Calculated properties

When Mo2S3Te (Ima2) is calculated with MACE-MPA-0 (machine-learned potential), the lowest ω_opt(Γ) (< 0 if imaginary) is -31.85 cm⁻¹.
We ran PET-OMat-S (machine-learned potential) on hcp Li (P63/mmc) (+5.4% shear strain between [11-20] and [1-100]) and found that its lowest ω_opt(Γ) (< 0 if imaginary) is 114.5 cm⁻¹.
When RbPbI₂Br (P4/mmm, #123) (pressure: 3 GPa) is calculated with PET-OMAD-S (machine-learned potential), the lowest ω_opt(Γ) (< 0 if imaginary) is -34.07 cm⁻¹.
When NbWS₄ (P6̄m2, #187) (+3% equibiaxial strain in (0001)) is calculated with PBE+D3(BJ), the lowest ω_opt(Γ) (< 0 if imaginary) is 25.13 cm⁻¹.
We ran r2SCAN meta-GGA on L12 FePd₃ (Pm3̄m, #221) and found that its lowest ω_opt(Γ) (< 0 if imaginary) is 131.0 cm⁻¹.
When L10 PtZn (+1% equibiaxial strain in (001)) is calculated with SevenNet-l3i5 (machine-learned potential), the lowest ω_opt(Γ) (< 0 if imaginary) is 135.2 cm⁻¹.
When Ti2TaC2Si (P63mc) is calculated with PET-MAD-S 1.6 (machine-learned potential), the lowest ω_opt(Γ) (< 0 if imaginary) is 61.32 cm⁻¹.
When CaF2-type NiSi₂ is calculated with GGA-PBEsol, the lowest ω_opt(Γ) (< 0 if imaginary) is 310.4 cm⁻¹.
We ran PET-OMAD-S+D3(BJ) (machine-learned potential) on Cd2AsI (P3m1) and found that its lowest ω_opt(Γ) (< 0 if imaginary) is 36.07 cm⁻¹.
We ran PBE+D3(BJ) on GaAlAsSb (P3m1, #156) and found that its lowest ω_opt(Γ) (< 0 if imaginary) is 45.83 cm⁻¹.
When Cd₆S₃Se₂Te (Cm, #8) is calculated with PET-OMat-S (machine-learned potential), the lowest ω_opt(Γ) (< 0 if imaginary) is 30.43 cm⁻¹.
When RuNbCN (P6̄m2, #187) is calculated with PET-OMAD-S (machine-learned potential), the lowest ω_opt(Γ) (< 0 if imaginary) is -120.4 cm⁻¹.